## AgInO2(01-12) (R-3m) with a Bi(01-12) (R-3m) overlayer
r²SCAN+rVV10 results
minimum atom–atom distance between film and substrate: 2.49 Å
interface dipole: -0.41 eV

## Si(111) (Fd-3m) with a Ti5Si3(0001) (P63/mcm) overlayer
r²SCAN+rVV10 results
minimum atom–atom distance between film and substrate: 2.38 Å

## YF3(010) (Pnma) with a WB(001) (I41/amd) overlayer
r²SCAN+rVV10 results
minimum atom–atom distance between film and substrate: 2.50 Å
interface dipole: 0.55 eV

## I4/mmm Hf3Te2(001) on F-43m CdTe(110)
r²SCAN+rVV10 results
minimum atom–atom distance between film and substrate: 3.79 Å
interface dipole: -0.11 eV

## I41/amd Sn(100) on Ima2 Ba2In2O5(100)
r²SCAN+rVV10 results
minimum atom–atom distance between film and substrate: 2.05 Å

## CdS(110) (F-43m) with an AuZn(100) (Pm-3m) overlayer
r²SCAN+rVV10 results
minimum atom–atom distance between film and substrate: 2.25 Å
interface dipole: -0.54 eV

## AlInAs2(100) (P-4m2) [zincblende (110)] with a Co2FeAl(110) (Fm-3m) overlayer
r²SCAN+rVV10 results
minimum atom–atom distance between film and substrate: 2.29 Å
interface dipole: 0.21 eV

## I41/amd YSi2(001) on P63/mmc WSe2(0001)
r²SCAN+rVV10 results
minimum atom–atom distance between film and substrate: 3.15 Å
interface dipole: 0.20 eV

## F-43m ZnSe(110) on P41212 SiO2(100)
r²SCAN+rVV10 results
minimum atom–atom distance between film and substrate: 1.84 Å

## AlSb(110) (F-43m) with a NdHg(110) (Pm-3m) overlayer
r²SCAN+rVV10 results
minimum atom–atom distance between film and substrate: 2.75 Å
interface dipole: -0.76 eV

## RbDyO2(0001) (R-3m) with a Co2FeAl(111) (Fm-3m) overlayer
r²SCAN+rVV10 results
minimum atom–atom distance between film and substrate: 3.71 Å
interface dipole: 2.50 eV

## K3Bi(0001) (P63/mmc) with a Tm(0001) (P63/mmc) overlayer
r²SCAN+rVV10 results
minimum atom–atom distance between film and substrate: 3.35 Å
interface dipole: 1.90 eV

## HgCdTe2(100) (P-4m2) [zincblende (110)] with a LaMg(110) (Pm-3m) overlayer
r²SCAN+rVV10 results
minimum atom–atom distance between film and substrate: 2.86 Å
interface dipole: -1.05 eV

## I41/amd MoB(001) on P42/mnm RuIn3(001)
r²SCAN+rVV10 results
minimum atom–atom distance between film and substrate: 2.16 Å
interface dipole: 0.73 eV

## Cs2SnCl6(111) (Fm-3m) with a Ti5Si3(0001) (P63/mcm) overlayer
r²SCAN+rVV10 results
minimum atom–atom distance between film and substrate: 2.36 Å
interface dipole: -1.26 eV

## CaNb2O4(010) (Pbcm) with a V2AlC(0001) (P63/mmc) overlayer
r²SCAN+rVV10 results
minimum atom–atom distance between film and substrate: 3.04 Å
interface dipole: 2.54 eV